DFT results

Compound & Symmetry & Case & Functional & Calculated energy band gap [eV] \\
\hline
KTaAs2 & I-42d & +0.8% biaxial strain in the (001) plane & DD-r²SCANH & 1.09 \\
Ca$_5$AsP$_7$ & Cm, no. 8 & - & HSE06 & 1.83 \\
CsErS$_2$ (cesium erbium sulfide) & R-3m, no. 166 & (0001) plane strained biaxially by +1.2% & HSE06 & 3.18 \\
Cs$_2$PtSTe & Imm2, no. 44 & - & HSE06 & 2.02 \\